Simulation summary

| Formula | Space group | System | Method | Remark | Result |
|---|---|---|---|---|---|
| Co3 Ni8 (100) | C2/m | 11.3 Å film | DFT (LDA) | - | net spin moment 0.94 μ_B/atom |
| ordered In0.5Ga0.25Al0.25As | R3m | neutral Al_In defect (site 1 of 2), 32-atom cell, from the pure elements | DFT-r2SCAN | - | defect formation enthalpy ΔHf -0.55 eV |
| Mo2 Pd7 Pt1 W2 | Pmm2 | - | PET-OMat-S (machine-learned potential) | - | vt (polycrystal) 2.633 km s⁻¹; Debye temperature derived from elastic moduli 354.2 K |
| Bi1 O1 Sb1 Sr4 | Cmcm | - | PBEsol+D3(BJ) | doubtful: it includes the strain energy of another functional's geometry | formation energy referenced to the I4/mmm phases of Sr4Bi2O and Sr4Sb2O 0.953 meV atom⁻¹ |